Calculated properties

- Y₁₀Ga₃Si₃ (P6̄2m): DFT-r2SCAN 3p orbital population per Si atom (occupied states) 3.2, Si 3p-band center vs. EF (occupied states) -2.02 eV
- Ca2In5Ga (I4/mmm): DFT-r2SCAN 4p orbital population per Ga atom (occupied states) 2.1, Ga 4p-band center vs. EF (occupied states) -2.41 eV
- C₂₀H₂₆N₄O₆ (P1̄): r2SCAN+rVV10 2p orbital population per C atom (occupied states) 2.7, centroid of the occupied C 2p PDOS (E_VBM = 0) -4.58 eV, 1s orbital population per H atom (occupied states) 0.7, centroid of the occupied H 1s PDOS (E_VBM = 0) -5.23 eV, 2p orbital population per O atom (occupied states) 4.7, centroid of the occupied O 2p PDOS (E_VBM = 0) -3.03 eV
- Rb₂Ag₂SnTe₄ (Fmm2): r2SCAN+rVV10 4p orbital population per Rb atom (occupied states) 6.0, centroid of the occupied Rb 4p PDOS (E_VBM = 0) -11.46 eV, 4d orbital population per Ag atom (occupied states) 9.9, centroid of the occupied Ag 4d PDOS (E_VBM = 0) -3.93 eV, 5s orbital population per Sn atom (occupied states) 1.4, centroid of the occupied Sn 5s PDOS (E_VBM = 0) -7.99 eV
- ScHf₂ZnN (P4/mmm): DFT-r2SCAN 3d orbital population per Sc atom (occupied states) 1.9, Sc 3d-band center vs. EF (occupied states) -2.20 eV, 5d orbital population per Hf atom (occupied states) 3.1, Hf 5d-band center vs. EF (occupied states) -2.41 eV, 3d orbital population per Zn atom (occupied states) 9.9, Zn 3d-band center vs. EF (occupied states) -7.15 eV
- Ir2Si3 (P63/mmc): DFT-r2SCAN 5d orbital population per Ir atom (occupied states) 8.1, Ir 5d-band center vs. EF (occupied states) -3.69 eV, 3p orbital population per Si atom (occupied states) 2.6, Si 3p-band center vs. EF (occupied states) -4.63 eV
- BaLaGaO₄ (P2₁2₁2₁): DFT-r2SCAN 5p orbital population per Ba atom (occupied states) 5.9, centroid of the occupied Ba 5p PDOS (E_VBM = 0) -10.58 eV, 5d orbital population per La atom (occupied states) 1.2, centroid of the occupied La 5d PDOS (E_VBM = 0) -2.02 eV, 4f orbital population per La atom (occupied states) 0.2, centroid of the occupied La 4f PDOS (E_VBM = 0) -1.16 eV
- TiNbP (Pnma): DFT-r2SCAN 3d orbital population per Ti atom (occupied states) 3.1, Ti 3d-band center vs. EF (occupied states) -2.02 eV, 4d orbital population per Nb atom (occupied states) 4.4, Nb 4d-band center vs. EF (occupied states) -2.65 eV, 3p orbital population per P atom (occupied states) 3.7, P 3p-band center vs. EF (occupied states) -4.82 eV
- La₅AgZn₄ (P4/mmm): DFT-r2SCAN 5d orbital population per La atom (occupied states) 2.6, La 5d-band center vs. EF (occupied states) -1.55 eV, 4f orbital population per La atom (occupied states) 0.2, La 4f-band center vs. EF (occupied states) -1.02 eV, 4d orbital population per Ag atom (occupied states) 9.7, Ag 4d-band center vs. EF (occupied states) -5.04 eV
- YbCd₃O₄ (Cmmm): DFT-r2SCAN 5d orbital population per Yb atom (occupied states) 1.2, Yb 5d-band center vs. EF (occupied states) -6.01 eV, 4f orbital population per Yb atom (occupied states) 13.5, Yb 4f-band center vs. EF (occupied states) -0.89 eV, 4d orbital population per Cd atom (occupied states) 9.9, Cd 4d-band center vs. EF (occupied states) -9.68 eV
- K₂NiPuO₆ (I4/mmm): r2SCAN+U 5f orbital population per Pu atom (occupied states) 4.8, centroid of the occupied Pu 5f PDOS (E_VBM = 0) -2.39 eV, 2p orbital population per O atom (occupied states) 4.7, centroid of the occupied O 2p PDOS (E_VBM = 0) -2.50 eV
- Y₆Fe₂In (Immm): DFT-r2SCAN 5p orbital population per In atom (occupied states) 2.7, In 5p-band center vs. EF (occupied states) -1.62 eV
- Ac₂AuO₂ (I4/mmm): DFT-r2SCAN 2p orbital population per O atom (occupied states) 4.6, O 2p-band center vs. EF (occupied states) -4.63 eV
- PtC₁₀N₂H₈Cl₄ (P1̄): r2SCAN+rVV10 2p orbital population per N atom (occupied states) 3.4, centroid of the occupied N 2p PDOS (E_VBM = 0) -6.15 eV, 1s orbital population per H atom (occupied states) 0.7, centroid of the occupied H 1s PDOS (E_VBM = 0) -6.67 eV, 5d orbital population per Pt atom (occupied states) 8.5, centroid of the occupied Pt 5d PDOS (E_VBM = 0) -1.77 eV
- ScHfPd4Ga2 (P-6m2): DFT-r2SCAN 4s orbital population per Ga atom (occupied states) 1.2, Ga 4s-band center vs. EF (occupied states) -6.82 eV, 4p orbital population per Ga atom (occupied states) 2.4, Ga 4p-band center vs. EF (occupied states) -3.10 eV
- C14 Laves phase ScTc₂ (P6₃/mmc): DFT-r2SCAN 3d orbital population per Sc atom (occupied states) 1.8, Sc 3d-band center vs. EF (occupied states) -1.85 eV, 4d orbital population per Tc atom (occupied states) 6.1, Tc 4d-band center vs. EF (occupied states) -2.65 eV
- C₁₄H₁₂BrN₅O₂ (P1̄): r2SCAN+rVV10 2p orbital population per C atom (occupied states) 2.5, centroid of the occupied C 2p PDOS (E_VBM = 0) -5.68 eV, 1s orbital population per H atom (occupied states) 0.6, centroid of the occupied H 1s PDOS (E_VBM = 0) -6.54 eV, 2p orbital population per O atom (occupied states) 4.7, centroid of the occupied O 2p PDOS (E_VBM = 0) -3.38 eV
- Sr2PdAs3 (Fmmm): r2SCAN+rVV10 4d orbital population per Pd atom (occupied states) 9.4, Pd 4d-band center vs. EF (occupied states) -3.16 eV, 4s orbital population per As atom (occupied states) 1.7, As 4s-band center vs. EF (occupied states) -11.06 eV, 4p orbital population per As atom (occupied states) 4.0, As 4p-band center vs. EF (occupied states) -3.09 eV
- PuC₁₀O₂N₂H₁₀Cl₄ (P1̄): r2SCAN+rVV10 3p orbital population per Cl atom (occupied states) 5.5, centroid of the occupied Cl 3p PDOS (E_VBM = 0) -1.21 eV
- AgGa₄Sn (C2/m): DFT-r2SCAN 5s orbital population per Sn atom (occupied states) 1.3, Sn 5s-band center vs. EF (occupied states) -7.35 eV, 5p orbital population per Sn atom (occupied states) 2.5, Sn 5p-band center vs. EF (occupied states) -3.58 eV
- Ca₂Pd₃Bi₂ (C2/m): DFT-r2SCAN 4d orbital population per Pd atom (occupied states) 9.5, Pd 4d-band center vs. EF (occupied states) -2.75 eV, 6s orbital population per Bi atom (occupied states) 1.8, Bi 6s-band center vs. EF (occupied states) -11.31 eV, 6p orbital population per Bi atom (occupied states) 3.9, Bi 6p-band center vs. EF (occupied states) -2.99 eV
- ScZrRu (Cmcm): DFT-r2SCAN 3d orbital population per Sc atom (occupied states) 1.7, Sc 3d-band center vs. EF (occupied states) -1.93 eV, 4d orbital population per Zr atom (occupied states) 3.1, Zr 4d-band center vs. EF (occupied states) -1.90 eV, 4d orbital population per Ru atom (occupied states) 7.5, Ru 4d-band center vs. EF (occupied states) -2.29 eV
- Zr₂V₄Al₃N₃ (C2/c): DFT-r2SCAN 2p orbital population per N atom (occupied states) 4.1, N 2p-band center vs. EF (occupied states) -5.91 eV
- Sc₂Zn₃Ge (Pmm2): DFT-r2SCAN 3d orbital population per Sc atom (occupied states) 2.2, Sc 3d-band center vs. EF (occupied states) -1.80 eV, 3d orbital population per Zn atom (occupied states) 9.9, Zn 3d-band center vs. EF (occupied states) -7.55 eV, 4s orbital population per Ge atom (occupied states) 1.5, Ge 4s-band center vs. EF (occupied states) -9.23 eV
- La4Al3O10 (I4/mmm): DFT-r2SCAN 5d orbital population per La atom (occupied states) 1.2, La 5d-band center vs. EF (occupied states) -6.36 eV, 4f orbital population per La atom (occupied states) 0.3, La 4f-band center vs. EF (occupied states) -4.83 eV, 3p orbital population per Al atom (occupied states) 0.6, Al 3p-band center vs. EF (occupied states) -8.20 eV
- Ag₂W₂O₇ (C2/m): DFT-r2SCAN 4d orbital population per Ag atom (occupied states) 9.9, centroid of the occupied Ag 4d PDOS (E_VBM = 0) -1.32 eV, 5d orbital population per W atom (occupied states) 3.1, centroid of the occupied W 5d PDOS (E_VBM = 0) -5.18 eV, 2p orbital population per O atom (occupied states) 4.8, centroid of the occupied O 2p PDOS (E_VBM = 0) -3.77 eV
- ScHfZr₄ (Immm): DFT-r2SCAN 3d orbital population per Sc atom (occupied states) 1.7, Sc 3d-band center vs. EF (occupied states) -1.23 eV, 5d orbital population per Hf atom (occupied states) 2.8, Hf 5d-band center vs. EF (occupied states) -1.43 eV, 4d orbital population per Zr atom (occupied states) 3.3, Zr 4d-band center vs. EF (occupied states) -1.28 eV
- La₂PdPt₃Sn₄ (P4̄m2): DFT-r2SCAN 5d orbital population per Pt atom (occupied states) 9.0, Pt 5d-band center vs. EF (occupied states) -3.63 eV, 5s orbital population per Sn atom (occupied states) 1.4, Sn 5s-band center vs. EF (occupied states) -7.94 eV, 5p orbital population per Sn atom (occupied states) 2.7, Sn 5p-band center vs. EF (occupied states) -3.30 eV
- Ni₅CuGe₂ (Pbam): DFT-r2SCAN 4p orbital population per Ge atom (occupied states) 3.1, Ge 4p-band center vs. EF (occupied states) -5.14 eV
- TmAu4 (I4/m): DFT-r2SCAN 5d orbital population per Tm atom (occupied states) 2.4, Tm 5d-band center vs. EF (occupied states) -3.41 eV, 5d orbital population per Au atom (occupied states) 9.7, Au 5d-band center vs. EF (occupied states) -4.69 eV
- La₂ZrN₂Te₂ (I4/mmm): DFT-r2SCAN 2p orbital population per N atom (occupied states) 4.1, centroid of the occupied N 2p PDOS (E_VBM = 0) -2.61 eV, 5s orbital population per Te atom (occupied states) 1.7, centroid of the occupied Te 5s PDOS (E_VBM = 0) -10.62 eV, 5p orbital population per Te atom (occupied states) 4.5, centroid of the occupied Te 5p PDOS (E_VBM = 0) -2.19 eV
- Pt5Ge (C2/m): DFT-r2SCAN 5d orbital population per Pt atom (occupied states) 9.0, Pt 5d-band center vs. EF (occupied states) -3.31 eV, 4s orbital population per Ge atom (occupied states) 1.4, Ge 4s-band center vs. EF (occupied states) -10.08 eV, 4p orbital population per Ge atom (occupied states) 2.7, Ge 4p-band center vs. EF (occupied states) -5.37 eV